Simulation summary

formula & symmetry & method & formation energy [eV per atom] \\
\hline
Zr3S5Se & R3 & vdW-DF2 & -1.7 \\
SrMg2Y & Fm-3m & PBEsol & 0.0 \\